DFT results

AgHg(BF4)F6 (R-3, rhombohedral) by r2SCAN+rVV10 → net magnetic moment μ 0.0 μ_B/atom
Ac5AgS4 (P4/mmm, tetragonal) by r2SCAN+rVV10 → net magnetic moment μ 0.0 μ_B/atom
La4Ni3Ir (Pm, monoclinic) by DFT-r2SCAN → net magnetic moment μ 0.0 μ_B/atom
CsTmZrSe4 (P-1, triclinic) by r2SCAN+rVV10 (remark: 4f moments left out) → net magnetic moment μ 0.0 μ_B/atom
LiY2CuSe4 (R3m) by DFT-r2SCAN → net magnetic moment μ 0.0 μ_B/atom
CsLiB2C14 (Pmmm, orthorhombic) by DFT-r2SCAN → net magnetic moment μ 0.0 μ_B/atom
Ru3BiSb5 (Pc, monoclinic) by r2SCAN+rVV10 → net magnetic moment μ 0.0 μ_B/atom
Cu2RuI5 (Cm) by revTPSS → net magnetic moment μ 0.0 μ_B/atom
KTe2 (I4/mcm) by DFT-r2SCAN → net magnetic moment μ 0.0 μ_B/atom
Ba3Nb6Si4O26 (P31m) by DFT-r2SCAN → net magnetic moment μ 0.0 μ_B/atom
Ag8Ru8O27 (P1, triclinic) by DFT-r2SCAN (remark: the magnetic order is undecided) → net magnetic moment μ 0.1 μ_B/atom
Hf3N4 (hafnium(IV) nitride) (Pbam, orthorhombic) by DFT-r2SCAN → net magnetic moment μ 0.0 μ_B/atom